First-principles data

According to DFT (PBE), CrNiSe₂ (chromium nickel selenide) (space group P-3m1) (uniaxial strain ε = -0.8% along [1-100]) has a net magnetic moment μ of 0.6 μB/atom.
At the DFT (PBE) level, MnCoSn2O6 (space group R3) shows a net magnetic moment μ of 0.2 μB/atom.
According to SCAN, chromium monosilicide (space group P6₃/mmc) has a net magnetic moment μ of 1.0 μB/atom.
According to optB88-vdW, FePtNi6 (space group P4/mmm) (+3% uniaxial strain along [110]) has a net magnetic moment μ of 0.8 μB/atom.